| Crystal | System | Method | Remark | Change in oxygen K-edge X-ray absorption onset energy from that of the same atom without the defect [eV] | Shift in the center of gravity of the O K-edge absorption relative to the same atom without the defect [eV] |
|---|---|---|---|---|---|
| indium gallium oxide (amorphous, 1 In per 2 Ga) | O atom (neighbours Ga at 1.88 Å (which has 5 O), In at 2.16 Å (5 O), In at 2.20 Å (5 O), Ga at 2.20 Å (5 O); 1.39 Å from the defect) at an O vacancy (charge 0; the missing O was bonded to 2 In and 2 Ga; nearest metals In at 1.8 Å, Ga at 2.1 Å, Ga at 2.1 Å, In at 2.6 Å and Ga at 3.3 Å) | r2SCAN with a full core hole | such values missed their lab check; a learned potential made the glass | 0.63 | -0.33 |